Computed values

Calculations on an In atom (bonded to 5 O; 2.97 Å from the defect) at interstitial H (charge +1; as a hydroxyl; nearest metals Zn at 2.4 Å, Zn at 2.5 Å, In at 2.6 Å, Ga at 2.9 Å and In at 3.0 Å) in InGaZnO4 (amorphous, quench rate = 3 K/ps) with r²SCAN (remark: such values missed their lab check, which had only other elements; a learned potential made the glass; includes a lasting rearrangement of the glass) yield a quadrupole coupling C_Q of ¹¹⁵In of 201 MHz and a field-gradient asymmetry η of 0.71.